Simulation summary

orthorhombic HfZr2CN2(010) (Imm2), 9.1 Å film / PBE (remark: doubtful: it includes the strain energy of another functional's geometry) / surface formation energy 1.4 J/m²
orthorhombic elemental tin(001) (Cmce), 6.5 Å film / PBEsol (remark: doubtful: it includes the strain energy of another functional's geometry) / surface formation energy 0.4 J/m²; vs experimental value: Sn (I41/amd): mean surface energy = 0.69 J/m²